Crystal & Space group & Functional & Result \\
\hline
Y$_{2}$MgPd$_{3}$Ge$_{4}$ & #115 & r2SCAN & nearest neighbours (Pd–Ge) 2.44 Å; nearest neighbours (Mg–Ge) 2.64 Å; nearest neighbours (Y–Ge) 3.09 Å \\
Hg (quicksilver) & #191 & r2SCAN & nearest neighbours (Hg–Hg) 3.14 Å \\
TmTcF7 & P21 & r2SCAN & nearest neighbours (Tc–F) 1.93 Å; nearest neighbours (Tm–F) 2.11 Å \\
Am3N2 & P-3m1 & r2SCAN+rVV10 & nearest neighbours (Am–N) 2.42 Å \\
Sn$_{4}$SbSe$_{3}$ & #139 & r2SCAN+rVV10 & nearest neighbours (Sn–Sb) 3.00 Å; nearest neighbours (Sn–Se) 3.00 Å \\
ZnNiTiO(PO4)2 & Pnma & r2SCAN+U & nearest neighbours (P–O) 1.51 Å; nearest neighbours (Ti–O) 1.72 Å; nearest neighbours (Zn–O) 1.97 Å; nearest neighbours (Ni–O) 2.00 Å \\
BaMgAuAl2 & Imm2 & r2SCAN & nearest neighbours (Au–Al) 2.64 Å; nearest neighbours (Mg–Au) 2.71 Å; nearest neighbours (Ba–Al) 3.51 Å \\
PtCuZn2 & Pmmn & r2SCAN & nearest neighbours (Cu–Zn) 2.61 Å; nearest neighbours (Pt–Zn) 2.63 Å \\
Dy$_{11}$In$_{6}$Si$_{4}$ & #139 & r2SCAN & nearest neighbours (Dy–Si) 2.80 Å; nearest neighbours (In–In) 2.93 Å; nearest neighbours (Dy–In) 3.07 Å \\
K$_{3}$WCl$_{2}$F$_{6}$ & #164 & r2SCAN+U & nearest neighbours (W–F) 1.90 Å; nearest neighbours (K–F) 2.97 Å; nearest neighbours (K–Cl) 3.09 Å \\
Tl$_{4}$Y$_{3}$BiSe$_{8}$ & #166 & r2SCAN+rVV10 & nearest neighbours (Y–Se) 2.87 Å; nearest neighbours (Bi–Se) 2.93 Å; nearest neighbours (Tl–Se) 3.24 Å \\
CsAgThTe$_{3}$ & #63 & r2SCAN+rVV10 & nearest neighbours (Ag–Te) 2.80 Å; nearest neighbours (Th–Te) 3.13 Å; nearest neighbours (Cs–Te) 3.78 Å \\
RbNaPu$_{2}$Br$_{8}$ & #10 & r2SCAN+rVV10 & nearest neighbours (Pu–Br) 2.81 Å; nearest neighbours (Na–Br) 2.91 Å; nearest neighbours (Rb–Br) 3.26 Å \\
TcPt$_{3}$ & #139 & r2SCAN & nearest neighbours (Pt–Pt) 2.75 Å; nearest neighbours (Tc–Pt) 2.75 Å \\
C5H3N2S2 & P21 & r2SCAN+rVV10 & nearest neighbours (C–H) 1.08 Å; nearest neighbours (C–N) 1.33 Å; nearest neighbours (C–C) 1.39 Å; nearest neighbours (N–S) 1.64 Å \\
Cs4Pb3PuBr12 & C2/m & r2SCAN+U & nearest neighbours (Pu–Br) 2.98 Å; nearest neighbours (Pb–Br) 2.99 Å; nearest neighbours (Cs–Br) 3.58 Å \\
Sc$_{4}$Ge$_{3}$ & #220 & r2SCAN & nearest neighbours (Sc–Ge) 2.73 Å \\
Rh$_{2}$HfGa & #225 & r2SCAN & nearest neighbours (Rh–Ga) 2.71 Å; nearest neighbours (Rh–Hf) 2.71 Å \\
Sc$_{3}$RuIn & #69 & r2SCAN & nearest neighbours (Sc–Ru) 2.66 Å; nearest neighbours (In–In) 2.69 Å \\
Sc4SeS4 & C2/m & r2SCAN & nearest neighbours (Sc–S) 2.51 Å; nearest neighbours (Sc–Se) 2.73 Å \\
filled skutterudite Co$_{4}$SnSb$_{12}$ & - & r2SCAN & nearest neighbours (Co–Sb) 2.55 Å; nearest neighbours (Sn–Sb) 3.36 Å \\
LaCuGe & #109 & r2SCAN & nearest neighbours (Cu–Ge) 2.44 Å; nearest neighbours (La–Cu) 3.22 Å \\
C$_{11}$H$_{12}$ClN$_{3}$O & #2 & r2SCAN+rVV10 & nearest neighbours (H–O) 0.98 Å; nearest neighbours (H–N) 1.04 Å; nearest neighbours (C–H) 1.08 Å; nearest neighbours (C–N) 1.31 Å; nearest neighbours (C–C) 1.37 Å; nearest neighbours (H–Cl) 2.03 Å \\
Sr2CoMoO6 & C2/m & r2SCAN+U & nearest neighbours (Mo–O) 1.91 Å; nearest neighbours (Co–O) 2.08 Å; nearest neighbours (Sr–O) 2.53 Å \\